DFT results

Ti(OiPr)4 adsorbed on 4H-SiC(0001), with one H on each top Si atom, coverage 0.64 per nm², intact; HSE06-D3//r2SCAN+rVV10 (remark: not checked against measurements); electronic adsorption energy ΔE_ads, exothermic negative -0.98 eV
Ti(C6H6)2 adsorbate on Al-terminated γ-TiAl (110); rev-vdW-DF2 (remark: this method missed its lab check); adsorbate binding energy (negative = attractive) -0.73 eV; reaction energy of formation from solid titanium, gaseous CH4 and gaseous H2 11.88 eV
(2,4-dimethylpentadienyl)(ethylcyclopentadienyl)ruthenium adsorbed on amorphous SiO2 with 2.1 OSiMe3 and 2.1 OH per nm², coverage 0.69 per nm², intact; HSE06-D3//r2SCAN+rVV10 (remark: not checked against measurements; distant slab atoms move, so it may depend on the cell's size; one small patch, and a learned potential made the glass; the surface is metastable, as it has a lower form); electronic adsorption energy ΔE_ads, exothermic negative -0.92 eV
SiMe3F adsorbed on Si(100)-(2×1), with one Cl on each dimer atom, coverage 0.85 per nm², intact; rev-vdW-DF2//r2SCAN+rVV10 (remark: not checked against measurements); electronic adsorption energy ΔE_ads, exothermic negative -0.24 eV
NH3 adsorbed on Ru(0001) precovered with 1.3 dmpd per nm², 1.59 nm² cell, dmpd: 2,4-dimethylpentadienyl; optB88-vdW//rev-vdW-DF2 (remark: the same calculation in rev-vdW-DF2 missed its lab check on clean surfaces); adsorbate binding energy (negative = attractive) -0.87 eV
disilazane adsorbed on hydroxylated α-Al2O3(0001), with 15.3 bridging OH per nm², coverage 0.73 per nm², intact; HSE06-D3//r2SCAN+rVV10 (remark: not checked against measurements); electronic adsorption energy ΔE_ads, exothermic negative -0.90 eV
atomic N adsorbed on β-Si3N4(0001) with 6.0 F and 6.0 NH per nm², coverage 0.67 per nm²; rev-vdW-DF2//r2SCAN+rVV10 (remark: not checked against measurements; a bond of the surface opens); electronic adsorption energy ΔE_ads, exothermic negative -1.68 eV; adsorption energy relative to ½ N2 3.48 eV
CHF3 on clean Ge(100)-p(2×2) with buckled dimers, coverage 0.78 per nm², intact; ωB97M-V//r2SCAN+rVV10 (remark: the same calculation in r2SCAN+rVV10 missed its lab check); electronic adsorption energy ΔE_ads, exothermic negative -0.30 eV
N2 adsorbed on bare NiSi(010), in the setting Pnma, whose b is the shortest axis, coverage 0.89 per nm², intact; rev-vdW-DF2 (remark: not checked against measurements; may include a relaxation of the slab itself; the thin slab distorts; the surface is metastable, as it has a lower form); electronic adsorption energy ΔE_ads, exothermic negative -0.43 eV
C2H4 on TiN(111) with surface NH groups at full coverage in the next nitrogen lattice positions, coverage 1.08 per nm², intact; vdW-DF2 (remark: not checked against measurements; an idealized termination); electronic adsorption energy ΔE_ads, exothermic negative -0.21 eV
atomic F adsorbed on amorphous Si2N2O with 1.7 NH2, 3.4 OH and 3.4 NH per nm², coverage 0.85 per nm²; RPBE-D3//r2SCAN+rVV10 (remark: not checked against measurements; one small patch, and a learned potential made the glass; the surface is metastable, as it has a lower form; a bond of the surface opens); electronic adsorption energy ΔE_ads, exothermic negative -3.27 eV; adsorption energy relative to ½ F2 -2.30 eV
atomic Cl adsorbed on Si-terminated tetragonal MoSi2(112) precovered with 4.0 N(CH3)2 per nm², 1.24 nm² cell; RPBE//rev-vdW-DF2 (remark: the same calculation in rev-vdW-DF2 missed its lab check on clean surfaces); adsorbate binding energy (negative = attractive) -2.98 eV; ΔE_ads relative to the clean surface (positive = weaker adsorption) 0.47 eV